Simulation summary

trigonal Sn2Se3 in P-3m1, trigonal; r2SCAN+rVV10; net magnetic moment: 0.00 μB/atom
rhombohedral Pt15Sc16RhO56 in R-3m, rhombohedral; DFT (r2SCAN); density: 8.05 g/cm³; energy above competing phases: 5 meV/atom; cohesive energy: 5.72 eV/atom
defect chalcopyrite CdAl2Se4 in I-4, tetragonal, neutral cadmium monovacancy (VCd), cadmium chemical potential at its upper limit; r2SCAN+rVV10; formation energy: 3.74 eV
MgIn2GeO6 in R3; an optimally tuned hybrid with spin-orbit coupling; calculated band gap: 4.47 eV